Within HSE, a film, in (11-20) orientation, of ZrTa2WC4 (~8 Å thick, outermost Ta replaced by Hf) is found to have a density of states N(E) averaged over approximately E_F ± 0.2 eV of 0.287 states/eV per atom.

Within HSE, the (010) surface of CoPdNi3 (Cm) (3.8 Å film) (remark: doubtful: the cells may be in different spin or electronic states, so their differences needn't come from the stated change) is found to have a density of states N(E) averaged over approximately E_F ± 0.2 eV of 0.164 states/eV per atom, a spin polarization near E_F of 21.38 % and a largest on-site spin moment of 2.383 μB.

Within HSE12, the cubic Nb2Ru6B(111) surface (Fm-3m, cubic) (film 13.6 angstroms in thickness) is found to have a density of states N(E) averaged over approximately E_F ± 0.2 eV of 0.314 states/eV per atom.

the monoclinic Ti6Ni2N(100) surface (C2/m, monoclinic) (film 15.1 angstroms in thickness) was studied in HSE (remark: doubtful: the k-mesh, or the interpolation on it, may be too coarse), where its density of states N(E) averaged over approximately E_F ± 0.2 eV equals 0.547 states/eV per atom.

the orthorhombic LuNiAl2(001) surface (Cmcm, orthorhombic) (film 16.9 angstroms in thickness) was studied in BLYP, where its density of states N(E) averaged over approximately E_F ± 0.2 eV equals 0.554 states/eV per atom.

Within r2SCAN+D4, the orthorhombic AuCu4(010) surface (Immm, orthorhombic) (film 7.1 angstroms in thickness) is found to have a density of states N(E) averaged over approximately E_F ± 0.2 eV of 0.297 states/eV per atom.

Within HSE, tetragonal Mn2CrCGe (I4/mcm, tetragonal) is found to have a density of states N(E) averaged over approximately E_F ± 0.2 eV of 0.371 states/eV per atom, a spin polarization near E_F of -40.95 % and a largest on-site spin moment of 2.584 μB.

Within HSE, the (100) surface of Hf5CN4 (C2/m) (13.9 Å film) is found to have a density of states N(E) averaged over approximately E_F ± 0.2 eV of 0.208 states/eV per atom.

tetragonal Y5Bi4S (I4/m, tetragonal) was studied in r²SCAN, where its density of states N(E) averaged over approximately E_F ± 0.2 eV equals 0.236 states/eV per atom.

Within r2SCAN+rVV10, tetragonal Sc2MnGe2 (P4/mbm, tetragonal) (remark: not the ground state) is found to have a density of states N(E) averaged over approximately E_F ± 0.2 eV of 0.547 states/eV per atom, a spin polarization near E_F of -15.56 % and a largest on-site spin moment of 3.919 μB.

Within HSE, the (101) surface of CaPd4Sn2 (I4/mcm) (8.7 Å film) is found to have a density of states N(E) averaged over approximately E_F ± 0.2 eV of 0.321 states/eV per atom.

Within OFR2, orthorhombic AgZn4 (Immm, orthorhombic) is found to have a density of states N(E) averaged over approximately E_F ± 0.2 eV of 0.245 states/eV per atom.

the tetragonal TiPt2Al(110) surface (P4/mmm, tetragonal) (film 8.0 angstroms in thickness) was studied in r2SCAN+SOC, where its density of states N(E) averaged over approximately E_F ± 0.2 eV equals 0.748 states/eV per atom.

the hcp titanium(10-11) surface (film 19.8 angstroms in thickness) was studied in HSE, where its density of states N(E) averaged over approximately E_F ± 0.2 eV equals 0.667 states/eV per atom.

Within r2SCAN+SOC, Mg3Zn2In (P4/mmm) is found to have a density of states N(E) averaged over approximately E_F ± 0.2 eV of 0.320 states/eV per atom.

Within vdW-DF3-opt2, the monoclinic NbPt6Ni2(100) surface (C2/m, monoclinic) (film 11.0 angstroms in thickness) is found to have a density of states N(E) averaged over approximately E_F ± 0.2 eV of 0.919 states/eV per atom.

the tetragonal PdNi4Cu4(001) surface (I4/mmm, tetragonal) (film 7.1 angstroms in thickness) was studied in r2SCAN+rVV10, where its density of states N(E) averaged over approximately E_F ± 0.2 eV equals 0.656 states/eV per atom and its largest on-site spin moment equals 0.774 μB.

Within vdW-DF3-opt1, trigonal TiNb2Ru3 (P-3m1, trigonal) is found to have a density of states N(E) averaged over approximately E_F ± 0.2 eV of 1.357 states/eV per atom.

Within GGA-PBEsol, the monoclinic ordered InAs0.6Sb0.4(100) surface (C2/m, monoclinic) (film 9.3 angstroms in thickness) is found to have a density of states N(E) averaged over approximately E_F ± 0.2 eV of 0.493 states/eV per atom.

the hexagonal Ru3Ni(11-20) surface (P-6m2, hexagonal) (film 4.0 angstroms in thickness) was studied in EV93, where its density of states N(E) averaged over approximately E_F ± 0.2 eV equals 1.598 states/eV per atom.

Within rVV10, tetragonal NpOI (P4/nmm, tetragonal) (remark: doubtful) is found to have a density of states N(E) averaged over approximately E_F ± 0.2 eV of 1.284 states/eV per atom and a spin polarization near E_F of 100 %.

A (110) film of TiRh8 (about 11 Å thick ({100} on the underlying cubic axes), with Ru for the outermost Rh) was studied in vdW-DF2, where its density of states N(E) averaged over approximately E_F ± 0.2 eV equals 1.374 states/eV per atom.

Within vdW-DF2, the orthorhombic Y2IrNiAl(100) surface (Imm2, orthorhombic) (film 6.2 angstroms in thickness) is found to have a density of states N(E) averaged over approximately E_F ± 0.2 eV of 0.755 states/eV per atom.

Within HSE, the tetragonal YGeS(100) surface (P4/nmm, tetragonal) (film 11.2 angstroms in thickness) is found to have a density of states N(E) averaged over approximately E_F ± 0.2 eV of 0.248 states/eV per atom.